First-principles data

According to DFT-LDA, ordered Sn0.25Si0.5Ge0.25O2 (P-1) has a reciprocal of the direction-averaged inverse hole effective mass of 1.346 m_e.

According to revPBE+D3, a two-dimensional structure of ordered InTe0.5Se0.5 (R3m) (2-layer slab) has a reciprocal of the direction-averaged inverse hole effective mass of 1.509 m_e.

According to r2SCAN+D3(BJ), W2Se3Te (C2/m) has a reciprocal of the direction-averaged inverse hole effective mass of 0.953 m_e.

According to DFT-LDA, ordered Zn0.5Cd0.5In2S4 (F-43m) has a reciprocal of the direction-averaged inverse hole effective mass of 0.939 m_e.